Calculated properties

CeRuIn2 in Cmcm
functional: r²SCAN
density of states at the Fermi level: 0.54 per eV per atom

Ca$_{2}$Au$_{3}$Si in No. 25
functional: r²SCAN
remark: metallic, and in good metals electrons carry most of the heat
ratio of bulk to shear moduli (K/G): 2.35
v$_{l}$: 3.50 km/s
shear sound velocity: 1.82 km/s
average elastic wave velocity v$_{m}$: 2.04 km/s
Debye temp.: 217 K
minimum lattice thermal conductivity κ$_{min}$: 0.51 W/mK

Rb$_{2}$K$_{2}$CdAs$_{2}$ in No. 166
functional: r²SCAN+rVV10
electron effective mass in the ab plane: 0.29 m0
electron m* (∥ c): 0.22 m0

La2RhZn2 in C2/m
functional: r²SCAN
reflectance dip wavelength: 510 nm
reflectance R(λ$_{dip}$): 48 %